formula; space group; system; theory; remark; result
HgRh2Nb; I4/mmm; under biaxial strain of +2% in the (001) plane; HSE12; without LO-TO splitting; ω_max(Γ) 185 1/cm
LaHfAu2Ga2; P-6m2; -; PBEsol; -; "elastic tensor component C33 118.5 GPa; elastic tensor component C44 49.72 GPa; unscreened plasma energy averaged over polarisation directions 3.683 eV; bare in-plane plasma frequency ω_p,ab 3.668 eV; unscreened plasma frequency along c 3.712 eV; direction-averaged resistivity scaling figure of merit (ρ_0λ) 15.71 10⁻¹⁶ Ω m²"
CoRhBaSb2; I-4m2; -; LDA; -; magnetization M 0.3 Bohr magnetons per atom
ordered MgGa1.5Al0.5O4; R3m; under biaxial strain of -1.5% in the (0001) plane; r2SCAN; -; "energy difference ΔE with respect to the unstrained lattice 5.981 meV/atom; direction-averaged in-plane stress σ_ip (positive for tension) -6.487 GPa"
Hg3SeTe2; P63mc; -; r²SCAN+D4; -; formation energy from the elements -0.2 eV per atom
ordered Rb0.5Na0.5CdP; P4mm; -; r²SCAN+D4; without LO-TO splitting; ω_max(Γ) 261 1/cm
TiHf2Si6; C222; -; HISS; -; calculated band gap E_g 0.0 eV
RuB; P-6m2; -; TM; -; average volume per atom 10 Å3/atom
Zr6HfAl; P-6m2; -; PBEsol; -; "elastic tensor component C33 181.1 GPa; elastic tensor component C44 38.41 GPa; Poisson's ratio (Voigt–Reuss–Hill average) 0.324; speed of sound (longitudinal, polycrystalline) 4.609 km/s; transverse acoustic velocity v_T in polycrystalline form 2.351 km/s; Debye temperature (elastic) 282.5 K"
GaVO4 (gallium orthovanadate); Cmcm; -; PET-MAD-S 1.6 (machine-learned potential); -; average volume per atom 11 Å3/atom
Cu3RbS2; C2/m; -; HSE06; -; average volume per atom 19 Å3/atom
AlSr3O; Pm-3m; -; LAK; -; average volume per atom 28 Å3/atom